[DFT (PBEsol)] Mg3Bi intermetallic [Pm-3m, No. 221], (111) slab, 13.2 Å thick film (remark: doubtful): electronic DOS in a window of about ±0.2 eV centered on the Fermi energy = 0.359 states/eV per atom
[DFT (PBEsol)] WAs2 (tungsten diarsenide) [C2/m, No. 12], (100) slab, 4.0 Å thick film: electronic DOS in a window of about ±0.2 eV centered on the Fermi energy = 0.621 states/eV per atom
[SCAN] TiMo [Cmmm]: electronic DOS in a window of about ±0.2 eV centered on the Fermi energy = 1.019 states/eV per atom, average electron speed at the Fermi level = 5.056 10⁵ m/s
[DFT (PBEsol)] NiCuAl3 [P3m1], (11-20) surface, 4.1 Å film: electronic DOS in a window of about ±0.2 eV centered on the Fermi energy = 0.480 states/eV per atom
[DFT (PBEsol)] ordered Ta0.25Nb0.75O2 (010) [Cmmm, No. 65], 7.0 Å thick film: electronic DOS in a window of about ±0.2 eV centered on the Fermi energy = 0.675 states/eV per atom
[DFT (PBE)] Pt2NiCuAl5 intermetallic [P3m1, No. 156], (11-20) slab, 8.1 Å thick film: electronic DOS in a window of about ±0.2 eV centered on the Fermi energy = 0.518 states/eV per atom
[DFT (PBE)] rutile VO2 [P42/mnm], (100) surface, 6.8 Å film: electronic DOS in a window of about ±0.2 eV centered on the Fermi energy = 0.845 states/eV per atom
[r2SCAN meta-GGA] IrNiSi2 (iridium nickel silicide) [Pmc21, No. 26], (010) slab, 6.0 Å thick film: electronic DOS in a window of about ±0.2 eV centered on the Fermi energy = 0.556 states/eV per atom
[DFT (PBEsol)] W3Ag intermetallic [Pm-3m, No. 221]: electronic DOS in a window of about ±0.2 eV centered on the Fermi energy = 0.555 states/eV per atom, average electron speed at the Fermi level = 6.307 10⁵ m/s
[r2SCAN meta-GGA] Hf2PtCu intermetallic [P4/mmm, No. 123]: electronic DOS in a window of about ±0.2 eV centered on the Fermi energy = 0.715 states/eV per atom
[DFT (PBEsol)] MgSc2Ga2 intermetallic [P4/mbm, No. 127], (100) slab, 3.6 Å thick film: electronic DOS in a window of about ±0.2 eV centered on the Fermi energy = 1.268 states/eV per atom
[r2SCAN meta-GGA] Li2RhGa intermetallic [F-43m, No. 216], (110) slab, 4.2 Å thick film: electronic DOS in a window of about ±0.2 eV centered on the Fermi energy = 0.416 states/eV per atom
[PW91] Ba2InBi intermetallic [Amm2, No. 38], (010) slab, 10.6 Å thick film: electronic DOS in a window of about ±0.2 eV centered on the Fermi energy = 1.013 states/eV per atom
[DFT (PBEsol)] Hf2TaC3 [I4/mmm], (001) surface, 6.9 Å film: electronic DOS in a window of about ±0.2 eV centered on the Fermi energy = 0.256 states/eV per atom
[rev-vdW-DF2] TaAsCl [R3m, No. 160], 2D sheet, 3-layer slab: electronic DOS in a window of about ±0.2 eV centered on the Fermi energy = 0.531 states/eV per atom
[vdW-DF-cx] NiPt [P-6m2], (11-20) surface, 8.2 Å film: electronic DOS in a window of about ±0.2 eV centered on the Fermi energy = 1.696 states/eV per atom, spin polarization near EF = -61.15 %, maximum spin magnetic moment on a single atom = 0.874 μ_B
[DFT-LDA] hcp scandium (0001), 20.3 Å thick film: electronic DOS in a window of about ±0.2 eV centered on the Fermi energy = 2.182 states/eV per atom
[DFT (PBEsol)] B20 GaPt (001), 7.5 Å thick film: electronic DOS in a window of about ±0.2 eV centered on the Fermi energy = 0.359 states/eV per atom
[DFT (PBE)] TiNbO4 (titanium niobium oxide) [I-4m2, No. 119], (100) slab, 7.9 Å thick film (remark: doubtful): electronic DOS in a window of about ±0.2 eV centered on the Fermi energy = 0.285 states/eV per atom
[DFT (PBE)] PdNi intermetallic [R-3m, No. 166], (10-11) slab, 9.3 Å thick film: electronic DOS in a window of about ±0.2 eV centered on the Fermi energy = 1.637 states/eV per atom, spin polarization near EF = -68.81 %, maximum spin magnetic moment on a single atom = 0.875 μ_B
[r2SCAN meta-GGA] face-centered cubic ruthenium: electronic DOS in a window of about ±0.2 eV centered on the Fermi energy = 1.020 states/eV per atom, average electron speed at the Fermi level = 7.173 10⁵ m/s
[DFT (PBE)] LaAl2Pb2 [P-3m1], (10-11) surface, 10.9 Å film: electronic DOS in a window of about ±0.2 eV centered on the Fermi energy = 0.568 states/eV per atom
[DFT (PBEsol)] Mg4Ni3 intermetallic [C2/m, No. 12], (001) slab, 10.7 Å thick film: electronic DOS in a window of about ±0.2 eV centered on the Fermi energy = 0.696 states/eV per atom
[r2SCAN meta-GGA] TiCo6Ge6 (titanium cobalt germanide) [P6/mmm, No. 191], (10-11) slab, 7.6 Å thick film: electronic DOS in a window of about ±0.2 eV centered on the Fermi energy = 0.711 states/eV per atom